First-principles data

Compound & Space group & Case & Functional & Remark & Result & experiment \\
\hline
PtNbTa2 & P4/mmm, No. 123 & - & r2SCAN-L & - & mean atomic volume 17.3 A^3/atom & - \\
Zn3Cd4S6Se & R3m, No. 160 & (0001) biaxial strain, ε = -0.5% & Stillinger-Weber (force field) & - & lowest optical-branch frequency at the BZ center (negative for an imaginary mode) 34.99 1/cm & - \\
RhW & P4/mmm, No. 123 & - & PET-OMat-S (machine-learned potential) & - & C44 181.8 GPa; Poisson's ratio (Voigt–Reuss–Hill average) 0.283; polycrystalline longitudinal sound velocity 5.490 km s⁻¹; transverse elastic wave velocity in the polycrystal 3.020 km s⁻¹; θ_D^el 406.8 K & - \\
Ag2LaLiP2 & P-3m1, No. 164 & - & MACE-MPA-0 (machine-learned potential) & - & lowest optical-branch frequency at the BZ center (negative for an imaginary mode) 69.16 1/cm & - \\
Sn2AgCuSc2S6 & Cm, No. 8 & under uniaxial strain of +1% in the [100] direction & GW (G₀W₀@r2SCAN) & - & calculated E_gap 1.56 eV & - \\
LaBr3 & Cmcm, No. 63 & - & r2SCAN+D3(BJ) & - & crystal density 5.076 g/cm3; ⟨d_NN⟩ 3.024 Å; lattice parameter along the a axis 4.256 Å; length of lattice vector b 12.55 Å; c lattice constant 9.276 Å; mean separation ⟨d⟩ between bromine and its 2 closest neighbors 3.042 Å & LaBr3 (P63/m): density = 5.07 g/cm³ \\
AuPtRuV & Pmmm, No. 47 & (100) biaxial strain, ε = +3% & DFT (r2SCAN) & doubtful & magnetization M 0.05 μB/atom & - \\
CuKCs4O2Se & P4/mmm, No. 123 & - & DFT-PBEsol & doubtful & one-third of the trace of the high-frequency dielectric tensor 3.669; directionally averaged long-wavelength refractive index 1.915 & - \\
ZnSnSe2 & R3m, No. 160 & - & rev-vdW-DF2 & without LO-TO splitting & highest-frequency Γ mode without LO–TO splitting 239 1/cm & - \\
Sn3HfS7Se & P3m1, No. 156 & - & r2SCAN+rVV10 & - & formation energy -0.89 eV per atom & - \\
TaLaMg2O6 & R-3, No. 148 & - & hybrid DFT (HSE06) & - & formation energy -2.99 eV per atom & - \\
PbCl2 & P21/m & +1.5% biaxial strain in the (100) plane, other dimensions held & hybrid DFT (HSE06) & doubtful: the k-points may have missed a band edge, or a crossing of bands & calculated lowest direct bandgap 4.715 eV & unstrained PbCl2 (orthorhombic, Pnma): band gap = 4.86 eV (5 K, from n=1 and n=2 excitons, assumed hydrogenic, exciton series) \\
PbCdAg2S4 & I-42m, No. 121 & - & DFT-PBEsol & - & formation energy -0.23 eV per atom & - \\
NbVP2 & Pmc2_1, No. 26 & - & PET-MAD-S 1.6 (machine-learned potential) & - & lowest optical-branch frequency at the BZ center (negative for an imaginary mode) 153.9 1/cm & - \\
AlCd2CuS4 & I-4, No. 82 & - & rev-vdW-DF2 & - & harmonic average of the effective mass of holes over crystal directions 0.437 m0; C11 86.29 GPa; C12 58.27 GPa; C13 56.11 GPa; C33 79.58 GPa & - \\
Ga5AlP2As4 & R3 & - & DD-r2SCANH & - & calculated E_gap 1.79 eV & - \\